DFT results

TASK predicts that a vacant Si site near the SiO<sub>2</sub>/Si(001) interface (structural model 3) (3.3 Å into the Si from interface 2, at a site bonded to 4 Si) (remark: one site in one model; shallow levels aren't counted; the defect moves or rebonds away from this site; a nearby site is lower; a lower state of another sort isn't counted) has an energetically favored charge state with E<sub>F</sub> at the VBM of silicon of 1 e and a charge state of lowest formation energy at the Si conduction band minimum of -2 e.